Simulation summary

compound & symmetry & case & method & lattice thermal conductivity (κ_l) along [100] [W/(m·K)] & κ_L along b [W/(m·K)] & κ_L along c [W/(m·K)] \\
\hline
MnLiSb & P4/nmm & at T = 300 K & r2SCAN meta-GGA & 7.8 & 7.8 & 5.1 \\
Fe2Ge3O8 & C2/m & at T = 600 K & r²SCAN+U & 5.7 & 6.4 & 8.1 \\